Simulation summary

At the optB88-vdW//rev-vdW-DF2 level, the reaction CH3CH2I* → CH3CHI* + H* on Mo(110) precovered with 5.3 I per nm² (1.12 nm² cell) (remark: the same calculation in rev-vdW-DF2 missed its lab check on clean surfaces' barriers; the barrier may be too high, as the path starts above the reactants' lowest state; the layer rearranges into a higher form than its reference, and a lower one may exist) shows an activation barrier relative to the adsorbed reactant of 1.30 eV and an apparent activation energy relative to the gas-phase reactant of 0.52 eV.
According to optB88-vdW//rev-vdW-DF2, the reaction AlH3(N(CH3)3)* → AlH2(N(CH3)3)* + H* on Rh(111) precovered with 2.5 Me-amd per nm² (1.57 nm² cell, Me-amd: N,N'-dimethylacetamidinate) (remark: the same calculation in rev-vdW-DF2 missed its lab check on clean surfaces' barriers; it may split as it lands) has an activation barrier relative to the adsorbed reactant of 0.11 eV.
According to r2SCAN+rVV10//rev-vdW-DF2, the elementary step cyclo[CH₂CH₂CH₂CH₂CH₂CH₂CHCH]* → cyclo[CH₂CH₂CH₂CHCH₂CH₂CHCH]* + H* on the Ir(100) surface (remark: the same calculation in rev-vdW-DF2 missed its lab check) has an activation barrier relative to the adsorbed reactant of 0.53 eV and an apparent activation energy relative to the gas-phase reactant of -1.86 eV.
According to r2SCAN+rVV10//rev-vdW-DF2, the reaction Ru(CH3)Cp(CO)2* → Ru(cyclo[CCHCHCHCH])(CH3)(CO)2* + H* on Ru(0001) precovered with 6.3 CH3 per nm² (1.59 nm² cell) (remark: the same calculation in rev-vdW-DF2 missed its lab check on clean surfaces' barriers; the layer rearranges into a higher form than its reference, and a lower one may exist; the search may have missed a lower arrangement of the layer) has an activation barrier relative to the adsorbed reactant of 0.52 eV and a ΔΔE_TS (covered − clean, each vs. gas phase) of 2.05 eV.